With SevenNet-0 (machine-learned potential), we obtain for an oxygen substitutional on nitrogen (site 3 of 4) in Sc₄In₃N₇ (C2/m) (site fraction 1/14) a substitution energy of -2.32 eV.
Calculations on a niobium substitutional on tungsten (site 2 of 2) in tungsten mononitride (P6₃/mmc) (site fraction 1/16) with PW91 (remark: doubtful: it includes the strain energy of another functional's geometry) yield a substitution energy of -2.12 eV.
With PET-OMat-S (machine-learned potential), we obtain for Se substituting for As (next to 1 Al and 3 Ga) in CuPt-ordered GaAlAs2 (R3m) (1 in 14) a substitution energy of -0.18 eV.
Calculations on a zinc substitutional on silicon (10-fold site) in CoNiSi₄ (R-3m) (site fraction 1/16) with DFT-LDA (remark: doubtful: it includes the strain energy of another functional's geometry) yield a substitution energy of 1.05 eV.
With DFT-LDA, we obtain for a gallium substitutional on tin in ordered Si₀.₅Ge₀.₃₇₅Sn₀.₁₂₅ (R3m) (site fraction 1/4) a substitution energy of -0.21 eV.
With PET-OMAD-S (machine-learned potential), we obtain for Zn substituting for Ag in hcp Ag (P63/mmc) (1 in 36) a substitution energy of -0.17 eV.
Calculations on a silver substitutional on magnesium (site 1 of 7) in BaMg₁₄Ga (Amm2) (site fraction 1/28) with DFT-LDA yield a substitution energy of -0.28 eV.
Calculations on an indium substitutional on palladium (site 1 of 2) in Pd₃Ni₄Ge₄Si (Fmm2) (site fraction 1/6) with DFT-LDA (remark: doubtful: it includes the strain energy of another functional's geometry) yield a substitution energy of 1.30 eV.
Calculations on As substituting for S in sulvanite-type Cu3TaS4 (P-43m) (1 in 16) with revTPSS (remark: doubtful: it includes the strain energy of another functional's geometry) yield a substitution energy of 1.96 eV.
Calculations on As substituting for Se in HfReS2Se2 (P-6m2) (under +2.4% of biaxial strain in the (0001) plane (on the ordered crystal's own axes), 1 in 8) with MACE-MPA-0 (machine-learned potential) (remark: doubtful: it includes the strain energy of another functional's geometry) yield a substitution energy of 1.81 eV.
With PET-OMat-S (machine-learned potential), we obtain for a boron substitutional on nitrogen in Hf₂Mo₂CN (Cmmm) (site fraction 1/4) a substitution energy of 2.35 eV.
With rVV10, we obtain for a nitrogen substitutional on carbon (site 3 of 5) in Si₆C₅Ge (P1) (site fraction 1/10) (remark: doubtful: it includes the strain energy of another functional's geometry) a substitution energy of 0.10 eV.
With r2SCAN meta-GGA, we obtain for an yttrium substitutional on thorium in BaThBr₆ (Pmma) (site fraction 1/4) (remark: doubtful: it includes the strain energy of another functional's geometry) a substitution energy of 2.25 eV.
With GGA-PBE, we obtain for a gallium substitutional on tin in ordered Sn₀.₅Ge₀.₅ (R-3m) (site fraction 1/14) (remark: doubtful: it includes the strain energy of another functional's geometry) a substitution energy of -0.03 eV.
Calculations on a nitrogen substitutional on sulfur (next to 3 Ti) in TiMoS₄ (P-6m2) (site fraction 1/16) with PET-OMAD-S (machine-learned potential) (remark: doubtful: it includes the strain energy of another functional's geometry) yield a substitution energy of 0.74 eV.
With GGA-PBEsol, we obtain for a fluorine substitutional on oxygen (site 1 of 2) in ordered Sn₀.₅Si₀.₅O₂ (C222₁) (site fraction 1/16) (remark: doubtful: it includes the strain energy of another functional's geometry) a substitution energy of 0.14 eV.
Calculations on a copper substitutional on manganese in MnNiGa (P6₃/mmc) (site fraction 1/12) with DFT-LDA (remark: doubtful: it includes the strain energy of another functional's geometry) yield a substitution energy of -0.05 eV.
With DFT-LDA, we obtain for an iodine substitutional on tellurium (next to 3 W) in ordered W₀.₅Mo₀.₅Te₂ (P-6m2) (biaxial ε_∥ = +1% on (0001), doping level 1/16) (remark: doubtful: it includes the strain energy of another functional's geometry) a substitution energy of 0.58 eV.
With GGA-PBEsol, we obtain for an aluminum substitutional on silicon (site 2 of 5) in Si₅CGe₄ (R3m) (site fraction 1/15) a substitution energy of 0.50 eV.
Calculations on a phosphorus substitutional on sulfur (next to 3 Mo) in TaMoS₄ (P-6m2) (site fraction 1/16) with vdW-DF-C09 (remark: doubtful: it includes the strain energy of another functional's geometry) yield a substitution energy of 1.98 eV.
Calculations on Ga substituting for Cd in CdHg3Te4 (P-43m) (1 in 4) with GGA-PBEsol (remark: doubtful) yield a substitution energy of 0.41 eV.
Calculations on a bismuth substitutional on niobium (site 3 of 3) in TaNbCN (Pm) (site fraction 1/6) with GGA-PBE (remark: doubtful: it includes the strain energy of another functional's geometry) yield a substitution energy of 6.80 eV.
With r2SCAN meta-GGA, we obtain for a tellurium substitutional on selenium (site 1 of 3) in ordered CdS₀.₅Se₀.₅ (P3m1) (site fraction 1/9) a substitution energy of 0.57 eV.
Calculations on P substituting for Se (site 3 of 7) in Mo4SSe7 (P3m1) (1 in 21) with MACE-MPA-0+D3(BJ) (machine-learned potential) yield a substitution energy of 1.15 eV.
With PET-OMat-S (machine-learned potential), we obtain for As substituting for Sn (next to 3 Au and 3 Cu) in Au3CuSn4 (P-3m1) (1 in 16) a substitution energy of 0.68 eV.
Calculations on an aluminum substitutional on germanium in GeSi₂N₄ (Cc) (site fraction 1/4) with GGA-PBEsol (remark: doubtful: it includes the strain energy of another functional's geometry) yield a substitution energy of -1.14 eV.
With GGA-PBEsol, we obtain for a substitutional tin dopant in cobalt metal (Fm-3m) (site fraction 1/27) (remark: doubtful) a substitution energy of 0.37 eV.
With r2SCAN meta-GGA, we obtain for N substituting for C (site 1 of 6) in TaSiC2 (P3m1) (1 in 24) a substitution energy of -1.00 eV.
Calculations on an indium substitutional on tin in HfSn₂GeO₈ (Immm) (site fraction 1/4) with GGA-PBEsol (remark: doubtful: it includes the strain energy of another functional's geometry) yield a substitution energy of 1.88 eV.
Calculations on a lead substitutional on indium (next to 3 As and 1 P) in In₂GaPAs₂ (P3m1) (site fraction 1/8) with PET-OMat-S (machine-learned potential) yield a substitution energy of 1.00 eV.
Calculations on a bromine substitutional on tellurium (site 4 of 8) in VMo₃Te₈ (Pm) (site fraction 1/16) with DFT-LDA (remark: doubtful: it includes the strain energy of another functional's geometry) yield a substitution energy of -0.66 eV.
With GGA-PBEsol, we obtain for a zirconium substitutional on bismuth (site 2 of 2) in a sheet of Bi₂InSbS₂Te₄ (site fraction 1/4) (remark: doubtful) a substitution energy of -2.03 eV.